DFT results

Si-terminated bare CoSi2(111) surface (outermost trilayer Si-Co-Si), C atom (bonded to H, 2 C and Hf; one of 5 alike) of intact adsorbed HfCp(NMe2)3, adsorbed at an areal density of 0.91/nm²
functional: PBEsol ΔSCF on r2SCAN+rVV10 geometries
remark: not checked against measurements; the hole is probably overscreened in this small cell; a charge-transfer final state, so the main line may lie higher
core-level C 1s binding-energy shift (relative to C bonded to H, 2 C and Hf in gaseous HfCp(NMe2)3, after adding the adsorbate-free surface's work function): 0.43 eV

α-cristobalite SiO2(101) surface with 4.9 single silanol groups per nm², C atom (in C4H10Al; bonded to 2 H, C and Al; C-C 1.54 Å, C-Al 1.96 Å) of the adsorbed product of the step O-H* + AlEt3 → O-AlEt2* + C2H6, adsorbed at an areal density of 0.61/nm²
functional: r2SCAN ΔSCF on r2SCAN+rVV10 geometries
remark: not checked against measurements; the product may have lower forms
C 1s chemical shift referenced to C attached to 2 H, C and Al in triethylaluminum (TEA) vapor: -0.76 eV
initial-state part of the C 1s shift (relative to C bonded to 2 H, C and Al in gaseous AlEt3): -0.25 eV
final-state (screening) part of the C 1s shift (relative to C bonded to 2 H, C and Al in gaseous AlEt3): -0.51 eV

bare Mo(110), C atom (bonded to 2 C and N, and to Mo of the surface; C-C 1.41 to 1.45 Å, C-N 1.43 Å, C-surface Mo 2.47 Å) of intact adsorbed benzotriazole, coverage 0.89 per nm²
functional: PBEsol ΔSCF on r2SCAN+rVV10 geometries
remark: not checked against measurements
core-level C 1s binding-energy shift (relative to C bonded to N and 2 C in gaseous benzotriazole, 1.36, 1.39 and 1.41 Å from its heavy neighbours, after adding the adsorbate-free surface's work function): -1.28 eV

bare Si(100) p(2×2) surface with tilted dimers, C atom (in C2H5; bonded to 3 H and C) of reacted GaEt3 (split into C4H10Ga (on Si) and C2H5 (on Si)), adsorbed at an areal density of 0.85/nm²
functional: PBEsol ΔSCF on r2SCAN+rVV10 geometries
remark: not checked against measurements; other products may be lower
C 1s CLS (zero at C attached to 3 H and C in gas-phase Et3Ga): -0.66 eV

bare RuAl(110), C atom (bonded to 2 H, C and Ga, and to Ru of the surface) of intact adsorbed GaEt3, coverage 1.00 per nm²
functional: RPBE ΔSCF on r2SCAN+rVV10 geometries
remark: not checked against measurements; partly dissociated, with a bond stretched by over 18%; at best metastable, as a reacted form is lower
core-level C 1s binding-energy shift (relative to C bonded to 2 H, C and Ga in gaseous GaEt3, after adding the adsorbate-free surface's work function): -1.25 eV

clean Cu(111) surface, C atom (bonded to H, O and 2 C) of intact adsorbed iPrOH, adsorbed at an areal density of 1.14/nm²
functional: r2SCAN ΔSCF on r2SCAN+rVV10 geometries
remark: not checked against measurements
core-level C 1s binding-energy shift (relative to C bonded to H, O and 2 C in gaseous iPrOH, after adding the adsorbate-free surface's work function): -0.96 eV
initial-state part of the C 1s shift (relative to C bonded to H, O and 2 C in gaseous iPrOH, after adding the adsorbate-free surface's work function): 1.30 eV
final-state (screening) part of the C 1s shift (relative to C bonded to H, O and 2 C in gaseous iPrOH, after adding the adsorbate-free surface's work function): -2.26 eV

β-Si3N4(0001) slab terminated by 6.0 NH2 and 6.0 NH per square nanometer of surface, C atom (in C6H18N3Zr; bonded to 3 H and N; one of 6 alike) of the adsorbed product of the step N-H* + Zr(NMe2)4 → N-Zr(NMe2)3* + HNMe2, adsorbed at an areal density of 0.67/nm²
functional: PBEsol ΔSCF on r2SCAN+rVV10 geometries
remark: not checked against measurements; the product may have lower forms
core-level shift (CLS) of C 1s relative to C with 3 H and one N as bonded neighbours in the isolated Zr(NMe2)4 molecule: -1.79 eV

Ru(0001) with one hcp-bound O atom per four top-layer Ru atoms (2×2 periodicity), C atom (bonded to H, 2 C and Zr; one of 5 alike) of intact adsorbed ZrCp(NMe2)3, adsorbed at an areal density of 0.99/nm²
functional: PBEsol ΔSCF on r2SCAN+rVV10 geometries
remark: not checked against measurements
core-level C 1s binding-energy shift (relative to C bonded to H, 2 C and Zr in gaseous ZrCp(NMe2)3, after adding the adsorbate-free surface's work function): 0.06 eV

pristine α-Al2O3(0001), C atom (bonded to 3 H and C; C-C 1.48 Å) of intact adsorbed acetone, adsorbed at an areal density of 0.73/nm²
functional: HSE06 ΔSCF on r2SCAN+rVV10 geometries
remark: not checked against measurements
core-level C 1s binding-energy shift (relative to C bonded to 3 H and C in gaseous acetone): -0.19 eV

clean GaAs(110) slab, C atom (bonded to 3 H and N; one of 2 alike) of intact adsorbed SiMe3(NMe2), adsorbed at an areal density of 0.74/nm²
functional: PBEsol ΔSCF on r2SCAN+rVV10 geometries
remark: not checked against measurements
C 1s binding energy shift vs. C bound to 3 H and N in gas-phase DMATMS: -0.61 eV

clean Ir(111) surface, C atom (bonded to 3 H and C) of intact adsorbed BuSH, adsorbed at an areal density of 0.98/nm²
functional: r2SCAN ΔSCF on r2SCAN+rVV10 geometries
remark: not checked against measurements
core-level C 1s binding-energy shift (relative to C bonded to 3 H and C in gaseous BuSH, after adding the adsorbate-free surface's work function): -0.86 eV
initial-state part of the C 1s shift (relative to C bonded to 3 H and C in gaseous BuSH, after adding the adsorbate-free surface's work function): 0.96 eV
final-state (screening) part of the C 1s shift (relative to C bonded to 3 H and C in gaseous BuSH, after adding the adsorbate-free surface's work function): -1.82 eV

OH-terminated m-HfO2(-111) (terminal OH: 2.3 nm⁻², bridging OH: 2.3 nm⁻²), C atom (in C4H11HfN2; bonded to 3 H and N; one of 3 alike) of the adsorbed product of the step O-Hf(NMe2)3* → O-Hf(NMe2)(NMeCH2)* + HNMe2 (earlier: Hf(NMe2)4 binds at O-H and loses NMe2 as HNMe2), adsorbed at an areal density of 0.76/nm²
functional: PBEsol ΔSCF on r2SCAN+rVV10 geometries
remark: not checked against measurements; the product may have lower forms
C 1s ΔBE (ref.: C bound to 3 H and 1 N in gaseous Hf[N(CH3)2]4): -0.46 eV